According to r2SCAN, Hf$_{7}$B$_{6}$C$_{3}$ [Cmmm] has a distance between nearest boron atoms of 1.82 angstrom, a shortest Hf–C bond length of 2.22 angstrom and a shortest Hf–B bond length of 2.47 angstrom. According to r2SCAN, ZrMg$_{2}$Sc$_{2}$ [I4/mmm] has a distance between nearest magnesium atoms of 3.10 angstrom and a shortest Sc–Zr bond length of 3.19 angstrom. At the r2SCAN+rVV10 level, TcCu$_{2}$KCl$_{8}$ [P-1] shows a shortest Cu–Cl bond length of 2.22 angstrom, a shortest Tc–Cl bond length of 2.33 angstrom and a shortest K–Cl bond length of 3.07 angstrom. According to r2SCAN+rVV10, UY$_{3}$Cs$_{4}$Te$_{8}$ [R-3m] has a shortest Y–Te bond length of 3.11 angstrom, a shortest U–Te bond length of 3.17 angstrom and a shortest Cs–Te bond length of 3.74 angstrom. At the r2SCAN+rVV10 level, C7H7N3O [P21/c] shows a shortest H–O bond length of 0.99 angstrom, a shortest C–H bond length of 1.08 angstrom, a distance between nearest nitrogen atoms of 1.30 angstrom and a shortest C–N bond length of 1.36 angstrom. According to r2SCAN, W$_{2}$VTa$_{5}$ [I4/mmm] has a shortest Ta–W bond length of 2.79 angstrom, a distance between nearest tantalum atoms of 2.82 angstrom and a shortest Ta–V bond length of 2.82 angstrom. According to r2SCAN, TiSc$_{5}$C$_{4}$ [C2/m] has a shortest Sc–C bond length of 2.21 angstrom and a shortest Ti–C bond length of 2.27 angstrom. According to r2SCAN, PdNi$_{3}$Se$_{6}$ [R3] has a shortest Ni–Se bond length of 2.41 angstrom and a shortest Pd–Se bond length of 2.52 angstrom. According to r2SCAN, Cd$_{2}$K$_{2}$PoO$_{6}$ [C2/m] has a shortest Po–O bond length of 2.07 angstrom, a shortest Cd–O bond length of 2.32 angstrom and a shortest K–O bond length of 2.73 angstrom. According to r2SCAN+rVV10, C$_{11}$H$_{12}$Cl$_{3}$NO$_{3}$ [P-1] has a shortest H–O bond length of 0.99 angstrom, a shortest H–N bond length of 1.03 angstrom, a shortest C–H bond length of 1.08 angstrom, a shortest C–O bond length of 1.23 angstrom, a distance between nearest carbon atoms of 1.39 angstrom and a shortest C–Cl bond length of 1.77 angstrom. At the r2SCAN+rVV10 level, CeCaLi$_{2}$Cl$_{8}$ [P-1] shows a shortest Li–Cl bond length of 2.32 angstrom, a shortest Ce–Cl bond length of 2.58 angstrom and a shortest Ca–Cl bond length of 2.67 angstrom. At the r2SCAN+rVV10 level, CdRb$_{2}$Br$_{4}$ [P2$_{1}$/m] shows a shortest Cd–Br bond length of 2.58 angstrom and a shortest Rb–Br bond length of 3.40 angstrom. At the r2SCAN level, Al$_{2}$Pd$_{7}$Si$_{2}$ [Imm2] shows a shortest Pd–Si bond length of 2.36 angstrom and a shortest Pd–Al bond length of 2.44 angstrom. At the r2SCAN level, Ga$_{2}$ZnPtLa [Imm2] shows a shortest Pt–Ga bond length of 2.48 angstrom, a shortest Pt–Zn bond length of 2.56 angstrom and a shortest La–Ga bond length of 3.26 angstrom. At the r2SCAN level, RhNi$_{2}$Hf [P4/mmm] shows a shortest Hf–Rh bond length of 2.65 angstrom and a distance between nearest nickel atoms of 2.65 angstrom. According to r2SCAN, Ca2Pd4AuAs3 [P-4m2] has a shortest Pd–As bond length of 2.37 angstrom, a shortest Pd–Au bond length of 2.65 angstrom and a shortest Ca–Pd bond length of 3.19 angstrom. At the r2SCAN level, Zr5TaSb2 [I4/mcm] shows a distance between nearest tantalum atoms of 2.83 angstrom, a distance between nearest zirconium atoms of 2.83 angstrom, a shortest Zr–Ta bond length of 2.92 angstrom and a shortest Zr–Sb bond length of 2.93 angstrom. At the r2SCAN level, Sn$_{8}$AuLa$_{4}$ [Pmm2] shows a shortest Au–Sn bond length of 2.67 angstrom, a distance between nearest tin atoms of 2.88 angstrom and a shortest La–Sn bond length of 3.29 angstrom. According to r2SCAN, MnZnCu$_{2}$S$_{4}$ [I-42m] has a shortest Cu–S bond length of 2.27 angstrom, a shortest Mn–S bond length of 2.31 angstrom and a shortest Zn–S bond length of 2.33 angstrom. At the r2SCAN level, PdAu6In [P-6m2] shows a distance between nearest gold atoms of 2.87 angstrom, a shortest Au–In bond length of 2.90 angstrom and a shortest Pd–Au bond length of 2.90 angstrom. At the r2SCAN level, Y5Pd4Au [P4/mmm] shows a shortest Y–Pd bond length of 3.03 angstrom and a shortest Y–Au bond length of 3.08 angstrom. According to r2SCAN, Pt$_{3}$Ir$_{3}$V$_{2}$ [P-6m2] has a shortest V–Ir bond length of 2.69 angstrom and a shortest V–Pt bond length of 2.69 angstrom. According to r2SCAN+rVV10, CdF$_{4}$ [C2/m] has a distance between nearest fluorine atoms of 1.42 angstrom and a shortest Cd–F bond length of 2.24 angstrom. According to r2SCAN, Cu$_{2}$Ir$_{3}$ [R-3m] has a shortest Ir–Cu bond length of 2.62 angstrom.